r2SCAN+rVV10 predicts that fluorinated anatase TiO2(101) with 5.2 terminal and 5.2 bridging F per nm², after replacement of 2.6 O per nm² by 2 F each (simulation cell with a 1.16 nm² cross-section parallel to the surface) (remark: a rebuilt layer, which a real surface needn't reach) has a highest occupied level of the slab's upper half (relative to vacuum) of -9.56 eV and a lowest unoccupied level of the slab's upper half (relative to vacuum) of -6.73 eV.
PBEsol gives the band of the antisymmetric C-H stretch of CH2 bonded to C and Ir (one mode per cell) at the reacting site after the step Pt(MeCp)Me3 → C9H15Pt* + H* (Pt(MeCp)Me3 dissociates at a C-H bond of the ring's methyl) on bare Ir(111) (1.0 nm² cell) (remark: the product may have lower forms) a mean length of the stretching bonds of 1.099 Å.
PBEsol on HSE06 geometries gives an O vacancy with added F (charge +1; at the SiO2/HfO2 interface nearest the channel's upper face; nearest its centre are F at 0.0 Å, Si at 1.7 Å and O at 2.5 Å) in a stack of Si(001) channel with La-doped HfO2/SiO2 as gate dielectric (remark: atoms' shifts narrowly missed their lab check; one small model of the interface) an initial-state O 1s binding-energy shift caused by the defect (one atom 3.7 Å from the defect's centre, the higher in value of 2 sorts there) of 0.34 eV.
ωB97M-V/SMD//B3LYP-D4 predicts that the Si-O bond-breaking step in wet etching of SiO2 (modeled by the Si(OH)2F-OSiH3 cluster) by liquid water (associative pathway in pure water, 6 extra explicit H2O) (remark: this method missed its lab check; in ωB97M-V/SMD it lies below a neighboring minimum, so is no barrier from that side) has a Gibbs energy of the second transition state relative to the separated reactants (H transfer, 25 °C) of 39.1 kJ/mol, a Gibbs energy of the third transition state relative to the separated reactants (H transfer, 25 °C) of 46.5 kJ/mol and a Gibbs energy of the fourth transition state relative to the separated reactants (Si-O breaks, 25 °C) of 45.5 kJ/mol.
PBEsol (partly with r2SCAN force constants) + T-matrix and Boltzmann transport gives Pt_Al in sapphire (alumina) (off-centre Pt configuration, q = -3, n_def = 1 × 10^20 cm^-3, phonon–electron scattering omitted) (remark: the same calculation in r2SCAN missed its lab check on dopants that give free carriers; the defect's scattering is probably a little low; may not be converged in the phonon mesh) a lattice thermal conductivity at 300 K (perpendicular to c) of 18.4 W/(m K) and a lattice thermal conductivity at 300 K (along c) of 19.0 W/(m K).
r²SCAN predicts that Be on Si's site next to interstitial H in 4H-SiC (P63mc) (4H polytype, charge -1, on the Si site with 4 C at 1.89 to 1.90 Å, atom: C with 1 Be at 1.79 Å and 3 Si at 1.85 Å, 1.8 Å from the defect) has a Bader charge of C (ground state) of -2.77 e and a change in the Bader charge of C (from the perfect crystal) of -0.04 e.
PBEsol gives the band of the Si-Cl stretch of Cl bonded to Si (one mode per cell) at the reacting site before the step Cl* + H* → HCl(g) (at neighbouring atoms of two dimers in one row (Si-Cl and C-H)) on (2×1)-reconstructed Si(001) with all other surface sites left bare (cell covering 2.4 square nanometres) a mean length of the stretching bonds of 2.098 Å.
HSE06 predicts that Pd_Ga in α-gallium nitride (charge 0, spin 3/2, about C3v symmetry, nucleus: N with 4 Ga at 1.94 to 1.95 Å, 4.92 Å from the atom with the most spin, mean of 6 alike) has a principal ¹⁴N hyperfine value (smallest in size) of 0.74 MHz, a principal ¹⁴N hyperfine value (middle in size) of 0.74 MHz, a principal ¹⁴N hyperfine value (largest in size) of 1.69 MHz and a core-polarization part of the isotropic ¹⁴N hyperfine coupling of -0.26 MHz.
binary-encounter-Bethe (BEB) theory on G0W0 levels//ωB97X-D3(BJ) gives gaseous MnBr(CO)2 (name: bromodicarbonylmanganese) (remark: not checked against measurements) an electron-impact ionization rate coefficient (Maxwellian electrons, kT = 2 eV) of 6.6e-16 m³/s, an electron-impact ionization rate coefficient (Maxwellian electrons, kT = 3 eV) of 4.2e-15 m³/s, an electron-impact ionization rate coefficient (Maxwellian electrons, kT = 5 eV) of 2.2e-14 m³/s and an electron-impact ionization rate coefficient (Maxwellian electrons, kT = 10 eV) of 1e-13 m³/s.
PBEsol ΔSCF on r2SCAN+rVV10 geometries predicts that a Ti atom (bonded to 4 I, and to 3 Si and 4 Ni of the surface) of intact adsorbed TiI4 on clean NiSi(010) slab (Miller indices referred to the Pnma cell with b shortest) (adsorbed at an areal density of 0.89/nm²) (remark: not checked against measurements; the thin slab distorts; the surface is metastable, as it has a lower form; partly dissociated, with a bond stretched by over 18%; at best metastable, as a reacted form is lower; less sure for a transition metal in a compound) has a core-level Ti 2p3/2 binding-energy shift (relative to Ti bonded to 4 I in gaseous titanium tetraiodide, after adding the adsorbate-free surface's work function) of -3.64 eV.
PBEsol on HSE06 geometries gives the Fe_Ga-C_O complex in β-gallium oxide (charge +3, spin 2, on the Ga site with 6 O at a mean 2.00 Å and the O site with 3 Ga at a mean 1.87 Å, about Cs symmetry, nucleus: O with 1 C at 1.29 Å and 1 Ga at 1.96 Å, 2.71 Å from the atom with the most spin, mean of 2 alike) an isotropic ¹⁷O hyperfine coupling a of -3.62 MHz, an axial ¹⁷O hyperfine coupling b (A∥ = a + 2b) of -1.46 MHz and a net spin on the atom (in its Voronoi cell) of 0.030 electrons.
PBEsol predicts that V_Y-mediated Fe_Y diffusion in cubic yttrium oxide (path: the lowest for long-range travel, charge -3) (remark: a rival form or path lies close; the supercell may bias an open shell's anisotropy; not checked against measurements) has a slope of the migration barrier with tensile biaxial strain in the (001) plane (minimum over orientations) of -80 meV/%, a slope of the migration barrier with tensile biaxial strain in the (001) plane (maximum over orientations) of 182 meV/%, a slope of the migration barrier with tensile strain under uniaxial stress along [110] (minimum over orientations) of -94 meV/% and a slope of the migration barrier with tensile strain under uniaxial stress along [110] (maximum over orientations) of 105 meV/%.